First-principles data

LDA predicts that TiO₂ in the rutile structure with Nd on 1 of the Ti sites and F on 1 of the O sites in 8 formula units (space group P1, lowest-energy configuration sampled, fully relaxed at zero pressure, a ≤ b in the parent rutile frame) (remark: not checked against measurements; the rutile cell is partly reconstructed; undoped rutile TiO2 comes out much too soft; includes local shifts around the defects) has a mean polar displacement of Ti along a of 0.031 Å, a mean polar displacement of Ti along b of 0.034 Å and a mean polar displacement of Ti along c of 0.004 Å.
LDA predicts that anatase TiO2 with 1 Zn for Ti and 2 Sb for Ti in 8 formula units (lowest arrangement found, stress-free, space group P2, the ideal anatase cell's axes a ≤ b) (remark: not checked against measurements; includes local shifts around the defects) has a mean polar displacement of Ti along a of 0.012 Å, a mean polar displacement of Ti along b of 0.012 Å, a mean polar displacement of Ti along c of 0.000 Å and an ionic polarization from formal charges of 1.8 μC/cm².
r2SCAN+rVV10 predicts that La-substituted rutile TiO₂ (16-f.u. supercell, 2 La_Ti, 1 oxygen vacancy) (space group P1, lowest-energy configuration sampled, fully relaxed at zero pressure, a ≤ b in the parent rutile frame) (remark: not checked against measurements; the rutile cell is partly reconstructed; the rutile cell can't hold a distortion that may lower it; undoped rutile TiO2 comes out much too soft; includes local shifts around the defects) has a mean polar displacement of Ti along a of 0.051 Å, a mean polar displacement of Ti along b of 0.041 Å, a mean polar displacement of Ti along c of 0.031 Å and an ionic polarization from formal charges of 11.8 μC/cm².
r2SCAN+rVV10 predicts that rutile-type TiO₂ with 1 substitutional Ba on the Ti sublattice and 2 interstitial H per 16-formula-unit cell (space group P1, lowest-energy configuration sampled, fully relaxed at zero pressure, a ≤ b in the parent rutile frame) (remark: not checked against measurements; the rutile cell is partly reconstructed; the rutile cell can't hold a distortion that may lower it; undoped rutile TiO2 comes out much too soft; includes local shifts around the defects) has a mean polar displacement of Ti along a of 0.074 Å, a mean polar displacement of Ti along b of 0.053 Å and a mean polar displacement of Ti along c of 0.024 Å.
r2SCAN+rVV10 predicts that TiO₂ in the rutile structure with Ti partially replaced by Al and Sb (1 and 1, respectively, in 16 formula units) (lowest arrangement found, stress-free, space group Fmm2, the ideal rutile cell's axes a ≤ b) (remark: not checked against measurements; undoped rutile TiO2 comes out much too soft; includes local shifts around the defects) has a mean polar displacement of Ti along a of 0.000 Å, a mean polar displacement of Ti along b of 0.000 Å and a mean polar displacement of Ti along c of 0.009 Å.
PBEsol predicts that anatase-phase TiO₂ with 1 Y substituted for Ti and 1 H inserted interstitially in a cell of 16 formula units (zero-stress geometry in Pm, lowest-energy atomic arrangement found, directions of the perfect anatase cell, taking a ≤ b) (remark: not checked against measurements; includes local shifts around the defects) has a mean polar displacement of Ti along a of 0.000 Å, a mean polar displacement of Ti along b of 0.004 Å, a mean polar displacement of Ti along c of 0.003 Å and an ionic polarization from formal charges of 0.7 μC/cm².
LDA gives anatase-phase TiO₂ in which tin replaces 5 of the titanium atoms in 8 formula units (one quasirandom arrangement, vanishing stress tensor, sp. gr. P2, ideal anatase crystal axes labeled so that a ≤ b) (remark: not checked against measurements; includes local shifts around the defects) a mean polar displacement of Ti along a of 0.004 Å, a mean polar displacement of Ti along b of 0.004 Å, a mean polar displacement of Ti along c of 0.000 Å and an ionic polarization from formal charges of 0.1 μC/cm².
LDA predicts that rutile TiO2 with 1 Al for Ti and 1 F for O in 8 formula units (lowest arrangement found, stress-free, space group Cm, the ideal rutile cell's axes a ≤ b) (remark: not checked against measurements; undoped rutile TiO2 comes out much too soft; includes local shifts around the defects) has a mean polar displacement of Ti along a of 0.007 Å, a mean polar displacement of Ti along b of 0.007 Å, a mean polar displacement of Ti along c of 0.052 Å and an ionic polarization from formal charges of 9.0 μC/cm².
LDA predicts that perovskite CaTiO3 with 3 Sn for Ti in 8 formula units (one quasi-random cell, stress-free, space group P1, pseudocubic axes a ≤ b ≤ c) (remark: not checked against measurements; includes local shifts around the defects) has a mean polar displacement of Ti along a of 0.022 Å, a mean polar displacement of Ti along b of 0.017 Å and a mean polar displacement of Ti along c of 0.025 Å.
PBEsol predicts that Ga-substituted rutile TiO₂ (8-f.u. supercell, 2 Ga_Ti, 1 oxygen vacancy) (lowest-energy configuration sampled, (110) thin film at +2% biaxial epitaxial strain, space group P1, axes referred to ideal rutile with a ≤ b) (remark: not checked against measurements; for one orientation of the dopants; undoped rutile TiO2 comes out much too soft; includes local shifts around the defects) has a mean polar displacement of Ti along a of 0.101 Å, a mean polar displacement of Ti along b of 0.008 Å and a mean polar displacement of Ti along c of 0.070 Å.
r2SCAN+rVV10 predicts that TiO₂ (anatase, 8 f.u.) with 1 of the Ti sites occupied by Mg and 1 of the O sites vacant (lowest in energy of the configurations sampled, Cm structure relaxed to zero stress, undistorted anatase axes a ≤ b) (remark: not checked against measurements; the anatase cell is probably only metastable; an anion lies between two sites, so this means little; includes local shifts around the defects) has a mean polar displacement of Ti along a of 0.000 Å, a mean polar displacement of Ti along b of 0.019 Å and a mean polar displacement of Ti along c of 0.003 Å.
PBEsol predicts that TiO₂ (anatase, 8 f.u.) with 1 of the Ti sites occupied by Be and 1 of the O sites vacant (most favorable arrangement found, P1 symmetry, no external stress, a ≤ b in the ideal anatase frame) (remark: not checked against measurements; an anion lies between two sites, so this means little; includes local shifts around the defects) has a mean polar displacement of Ti along a of 0.009 Å, a mean polar displacement of Ti along b of 0.029 Å, a mean polar displacement of Ti along c of 0.062 Å and an ionic polarization from formal charges of 14.3 μC/cm².
PBEsol gives anatase-phase TiO₂ in which silicon replaces 3 of the titanium atoms in 8 formula units (one quasirandom arrangement, vanishing stress tensor, sp. gr. P2, ideal anatase crystal axes labeled so that a ≤ b) (remark: not checked against measurements; includes local shifts around the defects) a mean polar displacement of Ti along a of 0.000 Å, a mean polar displacement of Ti along b of 0.000 Å, a mean polar displacement of Ti along c of 0.000 Å and an ionic polarization from formal charges of 0.1 μC/cm².
PBEsol gives perovskite-phase SrTiO₃ with Ga occupying 1 of the Ti sites and F occupying 1 of the O sites in 4 formula units (most stable of the arrangements considered, mechanically free, symmetry Pm, pseudocubic a, b, c from shortest to longest) (remark: not checked against measurements; omits the quantum motion that keeps real SrTiO3 non-polar; includes local shifts around the defects) a mean polar displacement of Ti along a of 0.011 Å, a mean polar displacement of Ti along b of 0.000 Å and a mean polar displacement of Ti along c of 0.111 Å.
PBEsol predicts that Ba-substituted rutile TiO₂ (8-f.u. supercell, 1 Ba_Ti, 1 oxygen vacancy) (energetically most favorable arrangement found, stress-free monoclinic cell (Cm), referred to ideal rutile axes with a ≤ b) (remark: not checked against measurements; the rutile cell is partly reconstructed; undoped rutile TiO2 comes out much too soft; includes local shifts around the defects) has a mean polar displacement of Ti along a of 0.010 Å, a mean polar displacement of Ti along b of 0.010 Å, a mean polar displacement of Ti along c of 0.014 Å and an ionic polarization from formal charges of 6.1 μC/cm².
PBEsol gives TiO₂ (anatase, 24 f.u.) with 2 of the Ti sites occupied by Sc and 1 of the O sites vacant (lowest-energy atomic arrangement found, Pmm2 after optimization at zero stress, referred to ideal anatase axes a ≤ b) (remark: not checked against measurements; includes local shifts around the defects) a mean polar displacement of Ti along a of 0.000 Å, a mean polar displacement of Ti along b of 0.000 Å, a mean polar displacement of Ti along c of 0.007 Å and an ionic polarization from formal charges of 1.0 μC/cm².
r2SCAN+rVV10 gives a rutile (100) TiO₂/HfO₂ SL (P2 structure, 3/1 cation layers per period, no external stress, axes as in undistorted rutile) (remark: not checked against measurements; undoped rutile TiO2 comes out much too soft) a mean polar displacement of Ti along a of 0.000 Å, a mean polar displacement of Ti along b of 0.000 Å and a mean polar displacement of Ti along c of 0.111 Å.
LDA gives rutile TiO2 with 2 Al for Ti and 1 O vacancy in 16 formula units (lowest arrangement found, stress-free, space group Fmm2, the ideal rutile cell's axes a ≤ b) (remark: not checked against measurements; functionals disagree on whether it's polar; undoped rutile TiO2 comes out much too soft; includes local shifts around the defects) a mean polar displacement of Ti along a of 0.034 Å, a mean polar displacement of Ti along b of 0.034 Å and a mean polar displacement of Ti along c of 0.000 Å.
r2SCAN+rVV10 predicts that rutile-type TiO₂ with 1 substitutional Al on the Ti sublattice and 1 interstitial H per 8-formula-unit cell (lowest-energy configuration sampled, (110) thin film at -2% biaxial epitaxial strain, space group P1, axes referred to ideal rutile with a ≤ b) (remark: not checked against measurements; undoped rutile TiO2 comes out much too soft; includes local shifts around the defects) has a mean polar displacement of Ti along a of 0.051 Å, a mean polar displacement of Ti along b of 0.039 Å and a mean polar displacement of Ti along c of 0.044 Å.
r2SCAN+rVV10 predicts that perovskite SrTiO₃ with 1 substitutional Ca_Ti and 1 V_O in 4 formula units (zero-stress geometry with Cm symmetry, lowest-energy atomic arrangement found, axes chosen so that apc ≤ bpc ≤ cpc) (remark: not checked against measurements; the perovskite cell is partly reconstructed; an anion lies between two sites, so this means little; omits the quantum motion that keeps real SrTiO3 non-polar; includes local shifts around the defects) has a mean polar displacement of Ti along a of 0.177 Å, a mean polar displacement of Ti along b of 0.015 Å and a mean polar displacement of Ti along c of 0.189 Å.
LDA gives perovskite SrTiO3 with 1 Sr for Ti and 1 O vacancy in 8 formula units (lowest arrangement found, stress-free, space group P1, pseudocubic axes a ≤ b ≤ c) (remark: not checked against measurements; omits the quantum motion that keeps real SrTiO3 non-polar; includes local shifts around the defects) a mean polar displacement of Ti along a of 0.125 Å, a mean polar displacement of Ti along b of 0.076 Å and a mean polar displacement of Ti along c of 0.069 Å.
PBEsol gives the 8-formula-unit perovskite SrTiO₃ cell containing 1 Al and 1 Nb in place of Ti atoms (most stable of the arrangements considered, mechanically free, symmetry Pm, pseudocubic a, b, c from shortest to longest) (remark: not checked against measurements; omits the quantum motion that keeps real SrTiO3 non-polar; includes local shifts around the defects) a mean polar displacement of Ti along a of 0.035 Å, a mean polar displacement of Ti along b of 0.032 Å and a mean polar displacement of Ti along c of 0.000 Å.
r2SCAN+rVV10 gives a (111) superlattice of perovskite SrTiO3 and BaZrO3 (3 and 1 cation planes in turn, stress-free, space group R3, pseudocubic axes a ≤ b ≤ c) (remark: not checked against measurements; functionals disagree on how polar it is; omits the quantum motion that keeps real SrTiO3 non-polar) a mean polar displacement of Ti along a of 0.015 Å, a mean polar displacement of Ti along b of 0.017 Å and a mean polar displacement of Ti along c of 0.016 Å.
LDA predicts that the 8-formula-unit perovskite BaTiO₃ cell containing 1 Y and 1 Nb in place of Ti atoms (zero-stress geometry with Cm symmetry, lowest-energy atomic arrangement found, axes chosen so that apc ≤ bpc ≤ cpc) (remark: not checked against measurements; includes local shifts around the defects) has a mean polar displacement of Ti along a of 0.087 Å, a mean polar displacement of Ti along b of 0.087 Å and a mean polar displacement of Ti along c of 0.167 Å.